{"formula": "Al1 Cu5", "sg": "Amm2", "xc": "r2SCAN", "cell volume per atom [Å³/atom]": 11.9}
{"formula": "Al1 La1 S4 Sr1", "sg": "P2₁/m", "xc": "r2SCAN", "cell volume per atom [Å³/atom]": 24.8}
{"formula": "Np1 Rb1 Sn1 Te3", "sg": "P2₁/m", "xc": "r2SCAN+rVV10", "cell volume per atom [Å³/atom]": 39.5}
{"formula": "Cu2 Sc1 Si2 Y1", "sg": "P3̄m1", "xc": "r2SCAN", "cell volume per atom [Å³/atom]": 17.2}
{"formula": "B4 Fr1 H16 Y1", "sg": "I4₁/a", "xc": "r2SCAN", "cell volume per atom [Å³/atom]": 12.5}
{"formula": "N2 Ti3", "sg": "R3̄c", "xc": "r2SCAN", "cell volume per atom [Å³/atom]": 11.1}
{"formula": "Ir3 Sc2 Ti1", "sg": "Cmmm", "xc": "r2SCAN", "cell volume per atom [Å³/atom]": 16.1}
{"formula": "Pd3Ge", "sg": "Immm", "xc": "r2SCAN", "cell volume per atom [Å³/atom]": 15.0}
{"formula": "Rb3Ba2RhO6", "sg": "C2/m", "xc": "r2SCAN", "cell volume per atom [Å³/atom]": 18.6}
{"formula": "BaVN3", "sg": "P21/m", "xc": "r2SCAN", "cell volume per atom [Å³/atom]": 15.2}
{"formula": "Cl2 Cs2 I2 Pu1", "sg": "I4/mmm", "xc": "r2SCAN+rVV10", "cell volume per atom [Å³/atom]": 42.2}
{"formula": "Bi4 Pd4 Sr3", "sg": "Immm", "xc": "r2SCAN+rVV10", "cell volume per atom [Å³/atom]": 27.1}
{"formula": "ordered Rb₁.₅Li₀.₅MgCl₄", "sg": "P3̄m1", "xc": "r2SCAN+rVV10", "cell volume per atom [Å³/atom]": 28.0}
{"formula": "Ga1 Na6 P3", "sg": "P1̄", "xc": "r2SCAN", "cell volume per atom [Å³/atom]": 22.6}
{"formula": "Sc₂(CO₃)₃ (scandium carbonate)", "sg": "I2₁3", "xc": "r2SCAN", "cell volume per atom [Å³/atom]": 12.2}
{"formula": "Br1 Ga1 Hg1", "sg": "P3m1", "xc": "r2SCAN+rVV10", "cell volume per atom [Å³/atom]": 28.3}
{"formula": "Ag2 Al1 Cu1 O4", "sg": "P2/m", "xc": "r2SCAN", "cell volume per atom [Å³/atom]": 11.3}
{"formula": "Ni8 Ru1 Te8", "sg": "Fm3̄m", "xc": "r2SCAN", "cell volume per atom [Å³/atom]": 20.2}
{"formula": "I3 N1 Pu2", "sg": "C2/m", "xc": "r2SCAN+rVV10", "cell volume per atom [Å³/atom]": 31.4}
{"formula": "NbNi2Pt6", "sg": "C2/m", "xc": "r2SCAN", "cell volume per atom [Å³/atom]": 14.6}
{"formula": "Cs4 F12 Mg3 Pb1", "sg": "R3̄m", "xc": "r2SCAN", "cell volume per atom [Å³/atom]": 17.8}
{"formula": "Al1 Au6 Zn5", "sg": "C2/m", "xc": "r2SCAN", "cell volume per atom [Å³/atom]": 15.7}
{"formula": "Na1 O6 Si2 Y1", "sg": "P2₁/c", "xc": "r2SCAN", "cell volume per atom [Å³/atom]": 13.3}
{"formula": "Al4 Ga2 Sr3", "sg": "P6̄m2", "xc": "r2SCAN", "cell volume per atom [Å³/atom]": 27.2}